Calculated properties

Ni$_3$Co$_2$Fe$_3$ [Pm, monoclinic] by DFT-PBE (remark: doubtful: it includes the strain energy of another functional's geometry) => energy of mixing from Fe3Co5 and Fe3Ni5 in the Amm2 structure -18.01 meV/atom